Computed values

rev-vdW-DF2 predicts that trigonal Zr2Hf2PtSe10 in No. 156 (-0.75% axial strain in the [11-20] direction) has an energy relative to the unstrained cell of 0.492 meV/atom and a uniaxial stress, positive in tension of -0.837 GPa. DFT-PBEsol predicts that hexagonal nickel carbodiimide in No. 194 (with the lattice vectors of PbCN2) has a spin polarisation near the Fermi level of -29.11 % and a largest spin moment on one atom of 1.429 μB. HISS predicts that monoclinic W2Ru3Ni in No. 8 has a volume of 13.7 Å³ per atom. rev-vdW-DF2 gives monoclinic Ga4TeSe3 in No. 8 (+2.4% axial strain in the [010] direction) a mean electron mass of 0.08 electron masses. PET-OMat-S (machine-learned potential) gives rhombohedral Mg2Hg2SSe3 in No. 160 a bulk modulus of 45 GPa. DFT-r2SCAN predicts that monoclinic CuGeP2 in No. 8 has a density of states within about 0.4 eV of the Fermi level of 0.299 states/eV per atom and an energy relative to the I-42d order of 15.60 meV/atom. DFT-r2SCAN predicts that tetragonal FePd6Au in No. 123 has a calculated band gap of 0.00 eV. EAM (force field) gives hexagonal Ti2TaCu6 in No. 191 (at 4.5 GPa) a volume of 13.4 Å³ per atom. SevenNet-l3i5 (machine-learned potential) predicts that hexagonal Mg2Sc2O5 in No. 194 (remark: without LO-TO splitting) has a top optical phonon of 650 cm⁻¹. DFT-HSE06 gives tetragonal BaIn6Sn2 in No. 123 an elastic constant C11 of 32.07 GPa, an elastic constant C12 of 39.85 GPa, an elastic constant C13 of 33.23 GPa, an elastic constant C33 of 49.77 GPa and an elastic constant C44 of 10.58 GPa. optB88-vdW predicts that tetragonal CsNa2VO4 in No. 121 has a mean electron mass of 1.84 electron masses. MACE-MPA-0+D3(BJ) (machine-learned potential) gives rhombohedral Sr3Bi2S6 in No. 166 a volume of 26.4 Å³ per atom.